## low-cristobalite SiO2 (101) facet terminated by single silanols at 4.9/nm², C atom (in C4H11HfO3; bonded to 3 H and C; one of 2 alike) of the adsorbed product of the step O-Hf(OEt)3* + H2O → O-Hf(OH)(OEt)2* + EtOH (earlier: Hf(OEt)4 monomer binds at O-H and loses OEt as EtOH), 0.61 nm⁻² coverage
r²SCAN+rVV10 results
remark: the product may have lower forms
carbon–hydrogen bond length: 1.09 Å
C-C bond distance: 1.52 Å
height above the topmost non-hydrogen atom of the adsorbate-free surface: 2.0 Å

## clean Si(100)-p(2×2) with buckled dimers, C atom (bonded to H and 2 C) of intact adsorbed hexafluoroacetylacetone (enol), 0.85 nm⁻² coverage
r²SCAN+rVV10 results
carbon–hydrogen bond length: 1.08 Å
shortest C–C bond: 1.34 Å
longest C–C bond length: 1.50 Å
height above the topmost non-hydrogen atom of the adsorbate-free surface: 2.3 Å